formula	symmetry	system	functional	remark	result	measured
W₂Se₃S	-	atomically thin sheet	PW91	-	calculated electronic band gap 1.59 eV	-
tetragonal AlGa₂Sb₃	I4̄m2	-2% biaxial strain in the (001) plane	MACE-MPA-0 (machine-learned potential)	-	V/N 29.3 Å^3/atom	-
hexagonal MnTe	P6₃/mmc	at 3 GPa	GGA-PBEsol	-	unit-cell parameter a 3.893 Å; c-axis length 6.080 Å; ρ 7.596 g/cm³; mean nearest-neighbor separation 2.713 Å; smallest first-neighbour distance of manganese 2.713 Å; distance from Mn to its farthest first-shell neighbor 3.040 Å	MnTe (hexagonal, P63/mmc) at ambient pressure: density = 6 g/cm³ (298 K); MnTe (α, NiAs type, P63/mmc) at ambient pressure: a = 4.143 Å (293 K)
rhombohedral PbB₂SnO₆	R3̄	-	r²SCAN	-	effective mass of electrons 0.52 mₑ	-
tetragonal Fe₂Li₂PAs	P4mm	-2.25% uniaxial strain along [001], other dimensions held	LDA	-	N(E) within ~0.2 eV of E_F 0.558 states/eV per atom	-
L21 AlFe₂Mn	-	-	GGA-PBEsol	not the ground state; doubtful	N(E) within ~0.2 eV of E_F 0.448 states/eV per atom; spin polarisation in the vicinity of the Fermi level 82.11 %	-
gamma-Si₃N₄	Fd3̄m	-1.6% biaxial strain in the (110) plane	r²SCAN	-	effective mass of electrons 0.39 mₑ	Si3N4 (amorphous): electron mass = 0.5 m_e (film, approximate value)
orthorhombic MoW₃S₈	Imm2	+0.75% biaxial strain in the (010) plane	PBE+D3(BJ)	doubtful	effective mass of electrons 0.57 mₑ	-
trigonal SnCa₃I₈	P3m1	+1% biaxial strain in the (0001) plane	rev-vdW-DF2	-	calculated electronic band gap 2.03 eV	-
monoclinic CoIrSi₂	P2₁	-	GGA-PBEsol	-	smallest first-neighbour distance of cobalt 2.327 Å; distance from Co to its farthest first-shell neighbor 2.866 Å	-
KCu2TaSe4	Ama2	-1% biaxial strain in the (010) plane	r²SCAN	-	strain energy 1.010 meV atom⁻¹; ⟨σ_∥⟩ (tension positive) -0.569 GPa	-
Ga2AlAs3	Cm	-1% uniaxial strain along [100]	PW91	-	calculated smallest valence-to-conduction band gap at the same k-point 0.548 eV	-
tetragonal TaFePb₂O₆	P4/mmm	on the lattice of Ba2FeTaO6	HSE	-	magnetization M 0.50 μB per atom	-
rhombohedral AgLi₄F₅	R3̄m	-	GGA-PBE	-	effective mass of electrons 1.63 mₑ	-
TiWO5	Pmn21	+1% biaxial strain in the (010) plane, other dimensions held	GGA-PBEsol	-	strain energy 3.142 meV atom⁻¹; ⟨σ_∥⟩ (tension positive) 4.200 GPa	-
In4PAsSb2	Pm	-	PET-OMat-S (machine-learned potential)	-	bulk modulus 44 GPa	-